First-principles data

| crystal | case | theory | remark | result |
|---|---|---|---|---|
| a-In₂O₃ | In atom (with a share of the trapped electrons; neighbours O at 2.18, 2.22, 2.24, 2.32 and 2.36 Å; nearest metal In at 2.90 Å; 6.36 Å from the defect) at interstitial H (charge -1; as a hydroxyl; nearest metals In at 2.7 Å, In at 2.9 Å, In at 2.9 Å, In at 3.0 Å and In at 3.2 Å) | LAK on r2SCAN geometries | such values missed their lab check, which had only other elements; a learned potential made the glass; the structure isn't a minimum in HSE06; it may ionize in a larger cell; metals trap two of the electrons, and in HSE06 such forms are almost never as stable as charge +1; includes a lasting rearrangement of the glass; the sign means little, as η is near 1 | ¹¹⁵In nuclear quadrupole coupling constant (C_Q) -112 MHz; quadrupolar asymmetry parameter ηQ 0.95 |
| low-density amorphous InGaZnO₄ (4.75 g/cm³) | In atom (bonded to 6 O at 2.09 to 2.39 Å), undefected host, quenched structure no. 7 | r²SCAN | such values missed their lab check, which had only other elements; a learned potential made the glass | ¹¹⁵In nuclear quadrupole coupling constant (C_Q) -223 MHz; quadrupolar asymmetry parameter ηQ 0.83 |
| amorphous In-Ga-Zn-O (In:Ga:Zn = 4:2:3) | In atom (bonded to 5 O; 2.53 Å from the defect) at interstitial H (charge +1; as a hydroxyl; nearest metals Zn at 2.3 Å, Zn at 2.4 Å, Zn at 2.4 Å, In at 2.5 Å and Ga at 3.0 Å) | LAK on r2SCAN geometries | such values missed their lab check, which had only other elements; a learned potential made the glass | ¹¹⁵In nuclear quadrupole coupling constant (C_Q) -160 MHz |
| amorphous In-Ga-Zn oxide (In:Ga:Zn = 5:1:3) | In atom (bonded to 6 O; 2.72 Å from the defect) at interstitial H (charge -1; as a hydroxyl; nearest metals Zn at 2.4 Å, Zn at 2.4 Å, In at 2.7 Å, In at 2.7 Å and Ga at 2.7 Å) | HSE06 on r2SCAN geometries | such values missed their lab check, which had only other elements; a learned potential made the glass; it may ionize in a larger cell; metals trap two of the electrons, and in HSE06 such forms are almost never as stable as charge +1 | ¹¹⁵In nuclear quadrupole coupling constant (C_Q) 145 MHz |
| amorphous oxide of In and Ga in the atomic ratio 1:5 | In atom (with a share of the trapped electrons; neighbours O at 2.17, 2.18, 2.24, 2.34 and 2.48 Å; nearest metal In at 2.77 Å; 2.74 Å from the defect) at interstitial H (charge -1; as a hydroxyl; nearest metals Ga at 2.4 Å, Ga at 2.7 Å, In at 2.7 Å, Ga at 2.9 Å and Ga at 3.6 Å) | r²SCAN | such values missed their lab check, which had only other elements; a learned potential made the glass; metals trap two of the electrons, and in HSE06 such forms are almost never as stable as charge +1; includes a lasting rearrangement of the glass | ¹¹⁵In nuclear quadrupole coupling constant (C_Q) -298 MHz; quadrupolar asymmetry parameter ηQ 0.47 |
| amorphous In-Ga-Zn oxide (In:Ga:Zn = 2:1:1) | In atom (with a share of the trapped electrons; neighbours O at 2.13, 2.22, 2.26 and 2.29 Å; nearest metal In at 2.87 Å; 1.71 Å from the defect) at an O vacancy (charge 0; the missing O was bonded to 3 In; nearest metals In at 1.7 Å, In at 1.9 Å, In at 2.3 Å, In at 3.1 Å and Ga at 3.3 Å) | LAK on r2SCAN geometries | such values missed their lab check, which had only other elements; a learned potential made the glass | ¹¹⁵In nuclear quadrupole coupling constant (C_Q) -260 MHz; quadrupolar asymmetry parameter ηQ 0.38 |
| amorphous In-Ga-Zn oxide (In:Ga:Zn = 2:1:3) | In atom (bonded to 6 O at 2.05 to 2.38 Å), defect-free, quenched sample 1 | r2SCAN with semicore states | such values missed their lab check, which had only other elements; a learned potential made the glass; the sign means little, as η is near 1 | ¹¹⁵In nuclear quadrupole coupling constant (C_Q) -327 MHz |
| amorphous In-Ga-Zn-O (In:Ga:Zn = 2:2:1) | In atom (bonded to 6 O at 2.11 to 2.40 Å), undefected host, quenched structure no. 3 | r²SCAN | such values missed their lab check, which had only other elements; a learned potential made the glass | ¹¹⁵In nuclear quadrupole coupling constant (C_Q) -238 MHz; quadrupolar asymmetry parameter ηQ 0.23 |
| amorphous In-Ga-Zn-O (In:Ga:Zn = 2:1:2) | In atom (bonded to 6 O; 3.27 Å from the defect) at interstitial H (charge -1; as H on metal; nearest metals In at 1.8 Å, In at 2.0 Å, In at 3.0 Å, Ga at 3.0 Å and Zn at 3.2 Å) | HSE06 on r2SCAN geometries | such values missed their lab check, which had only other elements; a learned potential made the glass; usually not the lowest form at this charge | ¹¹⁵In nuclear quadrupole coupling constant (C_Q) -162 MHz |
| amorphous oxide of In and Zn in the atomic ratio 1:3 | In atom (bonded to 6 O at 2.19 to 2.30 Å), undefected host, quenched structure no. 4 | r²SCAN | such values missed their lab check, which had only other elements; a learned potential made the glass | ¹¹⁵In nuclear quadrupole coupling constant (C_Q) 130 MHz; quadrupolar asymmetry parameter ηQ 0.34 |
| amorphous oxide of In and Ga in the atomic ratio 3:1 | In atom (bonded to 5 O; 3.69 Å from the defect) at an O vacancy holding one H (charge +1; as H on metal; the missing O was bonded to 2 In and 2 Ga; nearest metals Ga at 2.0 Å, In at 2.1 Å, Ga at 2.3 Å, In at 2.7 Å and Ga at 3.3 Å) | HSE06 on r2SCAN geometries | such values missed their lab check, which had only other elements; a learned potential made the glass; the sign means little, as η is near 1 | ¹¹⁵In nuclear quadrupole coupling constant (C_Q) 224 MHz |
| amorphous oxide of In and Ga in the atomic ratio 2:1 | In atom (bonded to 5 O; to 6 O without the defect; 3.30 Å from the defect) at interstitial H (charge +1; as a hydroxyl; nearest metals Ga at 2.3 Å, Ga at 2.5 Å, In at 2.7 Å, In at 3.1 Å and In at 3.3 Å) | HSE06 on r2SCAN geometries | such values missed their lab check, which had only other elements; a learned potential made the glass; includes a lasting rearrangement of the glass | ¹¹⁵In nuclear quadrupole coupling constant (C_Q) 239 MHz |